Within HSE, the (100) surface of Ge2STe [P21/m] (11.5 Å film) is found to have an ionization potential of 4.80 eV.
the Ga<sub>3</sub>Bi (10-10) surface [P6<sub>3</sub>/mmc] (5.7 Å thin film) was studied in r²SCAN, where its electron work function equals 4.33 eV.
Within r2SCAN+rVV10, a substitutional Fe impurity at the Pt site (Fe<sub>Pt</sub>) in BaPtGe<sub>3</sub> [I4mm] (sublattice concentration 1/5) is found to have a DOS near E<sub>F</sub> (about ±0.4 eV) of 0.365 states/eV per atom.
Zr5Ti3Au2Ag2 [Imm2] was studied in GGA-PBEsol, where its DOS near E<sub>F</sub> (about ±0.4 eV) equals 0.806 states/eV per atom and its mixing energy relative to Zr<sub>4</sub>AuAg and Ti<sub>4</sub>AuAg in the P4/mmm structure equals 28.02 meV atom⁻¹.
Within r²SCAN, Zr<sub>2</sub>Pt<sub>2</sub>SnSi [R3m] is found to have a Hill-averaged shear modulus G<sub>H</sub> of 69.29 GPa, a Young's modulus (Voigt–Reuss–Hill average) of 180.8 GPa, an elastic stiffness constant C<sub>11</sub> of 251.0 GPa, an elastic stiffness constant C<sub>12</sub> of 109.3 GPa, an elastic stiffness constant C<sub>13</sub> of 101.3 GPa and an elastic stiffness constant C<sub>33</sub> of 262.1 GPa.
A substitutional Fe impurity at the Co site (Fe<sub>Co</sub>) in CoCuO<sub>3</sub> [R-3] (sublattice concentration 1/8) was studied in HISS (remark: doubtful: the cells may be in different spin or electronic states, so their differences needn't come from the stated change), where its net spin magnetisation per cell equals 17 μB.
the Ag<sub>5</sub>Sn (100) surface [C2/m] (9.5 Å thin film) was studied in HISS (remark: doubtful: it includes the strain energy of another functional's geometry), where its surface energy γ equals 0.72 J m-2.
Within GGA-PBEsol, the Cu<sub>5</sub>Al<sub>2</sub> (10-11) surface [R-3m] (11.5 Å thin film) (remark: doubtful: the cells may differ in a second way, such as a distortion that only some of them made, so their differences needn't come from the stated change) is found to have a surface energy γ of 1.31 J m-2.
A substitutional Si impurity at the Al site (Si<sub>Al</sub>) in CuAlI<sub>4</sub> [I-4] (sublattice concentration 1/5) was studied in HSE, where its substitution energy equals 2.95 eV.
the ordered MgSe<sub>0.5</sub>Te<sub>0.5</sub> (11-20) surface [R-3m] (10.0 Å thin film) was studied in DFT-LDA, where its EA equals 4.60 eV.
A sheet of AsSBr [P2<sub>1</sub>/m] (1-layer) was studied in r2SCAN+D3(BJ)-ATM, where its E<sub>f</sub> equals -0.36 eV/atom.
A substitutional Al impurity at the Ti site (Al<sub>Ti</sub>) in 1T-TiTe<sub>2</sub> (sublattice concentration 1/9) was studied in OFR2, where its DOS near E<sub>F</sub> (about ±0.4 eV) equals 0.441 states/eV per atom.
the Sc<sub>2</sub>Se<sub>2</sub>Te (100) surface [Immm] (3.9 Å thin film) was studied in TM, where its EA equals 4.17 eV.
Ni<sub>2</sub>Ge<sub>3</sub>O<sub>8</sub> [C2/m] was studied in DFT-LDA, where its highest spin magnetic moment among all atomic sites equals 1.572 μB.
Within GGA-PBEsol, Mo<sub>3</sub>Co [Pm-3n] is found to have an elastic stiffness constant C<sub>44</sub> of 90.13 GPa, a Γ-point frequency of the computational cell's topmost phonon branch of 313.6 cm⁻¹, a highest spin magnetic moment among all atomic sites of 0.855 μB, a polycrystalline Poisson's ratio ν (Hill average) of 0.308, a longitudinal wave velocity of the polycrystalline aggregate of 6.497 km s⁻¹ and a S-wave velocity of the polycrystalline material of 3.420 km s⁻¹.
Within r2SCAN+rVV10, the Fe<sub>2</sub>Nb<sub>2</sub>O<sub>7</sub> (110) surface [C2/m] (10.0 Å thin film) is found to have an ionization potential of 4.77 eV.